Simulation summary

When cubic Ga₁₆AsN₁₅ (#229) is calculated with r2SCANh, the mass per unit volume is 7.38 g cm⁻³ and the energy above the convex hull of competing phases is 614 meV per atom.
We ran r2SCAN+U on TmFeO3 (Pnma) and found that its mass per unit volume is 8.27 g cm⁻³ and its energy above the convex hull of competing phases is -24 meV per atom. Experiment gives it a density of 8.15 g/cm³ (orthorhombic perovskite).
We ran DFT-r2SCAN on Al7W12TcO48 (P1) and found that its mass per unit volume is 5.10 g cm⁻³, its energy above the convex hull of competing phases is 27 meV per atom and its cohesive energy E_c is 6.39 eV atom⁻¹.
We ran DFT-r2SCAN on wolframite InTaO₄ (#13) and found that its mass per unit volume is 8.22 g cm⁻³, its energy above the convex hull of competing phases is -59 meV per atom and its cohesive energy E_c is 6.22 eV atom⁻¹.
We ran DFT-r2SCAN on melilite-type Sr₂MgGe₂O₇ and found that its mass per unit volume is 4.27 g cm⁻³, its energy above the convex hull of competing phases is -10 meV per atom and its cohesive energy E_c is 5.36 eV atom⁻¹.
When orthorhombic CaCuGe₂ (#63) is calculated with DFT-r2SCAN, the mass per unit volume is 5.42 g cm⁻³, the energy above the convex hull of competing phases is 21 meV per atom, the cohesive energy E_c is 3.88 eV atom⁻¹ and the electronic density of states at the Fermi level N(E_F) is 0.27 per eV per atom.
We ran DFT-r2SCAN on orthorhombic Sc₂₃Al₄₀PO₉₆ (#21) and found that its mass per unit volume is 3.84 g cm⁻³, its energy above the convex hull of competing phases is 61 meV per atom and its cohesive energy E_c is 6.63 eV atom⁻¹.
We ran revTPSS on hexagonal HfN (#194) and found that its mass per unit volume is 13.81 g cm⁻³ and its electronic density of states at the Fermi level N(E_F) is 0.13 per eV per atom. Experiment gives HfN (fcc, Fm-3m) a density of 13.84 g/cm³ (theoretical density).
We ran DFT-r2SCAN on cubic perovskite BaMoO₃ (without spin polarization) and found that its mass per unit volume is 7.09 g cm⁻³, its cohesive energy E_c is 5.86 eV atom⁻¹ and its electronic density of states at the Fermi level N(E_F) is 0.378 per eV per atom. Experiment gives BaMoO3 (cubic perovskite, Pm-3m) a density of 7.08 g/cm³ (theoretical density).
We ran r2SCAN+rVV10 on tetragonal In₈MoAs₇S₃₂ (#82) and found that its mass per unit volume is 3.49 g cm⁻³, its energy above the convex hull of competing phases is 119 meV per atom and its cohesive energy E_c is 3.39 eV atom⁻¹.
We ran HSE06+D3 on cubic Nd₃Au₃Sb₄ (#220) and found that its mass per unit volume is 10.47 g cm⁻³ and its energy above the convex hull of competing phases is -53 meV per atom.
We ran DFT-r2SCAN on hexagonal LiAuAl (#187) and found that its mass per unit volume is 7.78 g cm⁻³, its energy above the convex hull of competing phases is 126 meV per atom, its cohesive energy E_c is 3.28 eV atom⁻¹ and its electronic density of states at the Fermi level N(E_F) is 0.36 per eV per atom.
We ran r2SCAN+rVV10 on triclinic Pb₁₅NbTe₂₄ (#1) and found that its mass per unit volume is 7.70 g cm⁻³ and its cohesive energy E_c is 3.12 eV atom⁻¹.
When rhombohedral Sc₇In₈NbF₄₈ (#148) is calculated with PBE0, the mass per unit volume is 3.44 g cm⁻³ and the energy above the convex hull of competing phases is 21 meV per atom.
We ran r2SCAN+rVV10 on hexagonal RuTa₃S₆ (#182) (without spin polarization) and found that its mass per unit volume is 8.21 g cm⁻³, its cohesive energy E_c is 6.18 eV atom⁻¹ and its electronic density of states at the Fermi level N(E_F) is 0.349 per eV per atom.
We ran DFT-r2SCAN on orthorhombic PtCu₅Al₂ (#55) and found that its mass per unit volume is 9.35 g cm⁻³, its energy above the convex hull of competing phases is 49 meV per atom, its cohesive energy E_c is 4.38 eV atom⁻¹ and its electronic density of states at the Fermi level N(E_F) is 0.32 per eV per atom.